[HSE06] wurtzite AlN in P6_3mc, osmium dopant on an aluminum site, charge +3, spin 1, about C3v symmetry, nucleus: Al with 4 N at 1.84 to 2.03 Å, 3.1 Å from the atom with the most spin, mean of 3 alike (remark: the isotropic part lacks core polarization): isotropic component of the aluminum-27 hyperfine interaction = 8.79 MHz, axial part b of the aluminum-27 hyperfine interaction (A∥ = A_iso + 2b) = 1.75 MHz